{"compound": "RbOsTeO6", "space_group": "P312", "method": "r²SCAN shifted to the HSE06 gap", "theoretical onset above band gap [eV]": 0.08, "onset of direct absorption at 10 per μm [eV]": 2.38, "direct absorption at 589 nm [per μm]": 0.00, "efficiency of an ideal solar cell 0.5 μm thick by direct absorption [%]": 19.0}
{"compound": "Cs3Cu2Cl7", "space_group": "Ccce", "method": "r²SCAN+rVV10 shifted to the HSE06 gap", "theoretical onset above band gap [eV]": 0.05, "onset of direct absorption at 10 per μm [eV]": 2.85, "direct absorption at 589 nm [per μm]": 0.00, "efficiency of an ideal solar cell 0.5 μm thick by direct absorption [%]": 9.7}